- CoPd5Cu6Sn4 (Fmmm): DFT (PBEsol) density 10.36 g cm⁻³, average distance from each atom to its closest neighbor 2.699 Å, lattice constant a 7.684 Å, b-axis length 7.801 Å, c 15.47 Å, average distance d_avg from Co to the 12 nearest atoms 2.733 Å
- kesterite CZGeS, Pt_Ge defect, 1 of 4 replaced: DFT (PBEsol) energy of substitution 1.62 eV
- Ir3PtGe4 (Pm): BEEF-vdW mean density of states in a window of roughly ±0.4 eV centred on E_F 0.367 states/eV per atom
- CoPt (P4/nmm): HSE06 hybrid DFT (remark: doubtful: it includes the strain energy of another functional's geometry) formation energy per atom -0.15 eV atom⁻¹; vs lab value: CoPt (P4/mmm): formation enthalpy = -26.8 kJ/mol (ordered)
- In2SnSe (I-42d), (110) surface, 4.5 Å film: WC calculated E_g (direct) 1.238 eV
- FeCoPd6 (P4/mmm): r2SCAN meta-GGA lattice constant a 3.848 Å, c 7.763 Å
- PtPdSi (Cm), neutral V_Pd defect (11-fold site), vs. pure elements, 27 atoms/cell: SevenNet-0 (machine-learned potential) (remark: doubtful: it relaxed to a cell whose proportions differ from the given one's by over 8%) defect formation enthalpy ΔH_f 0.87 eV
- Sc4Ir3Ni (I4/mmm), Co substituting for Ir (site 1 of 2), 1 in 12: r2SCAN+rVV10 mean density of states in a window of roughly ±0.4 eV centred on E_F 0.422 states/eV per atom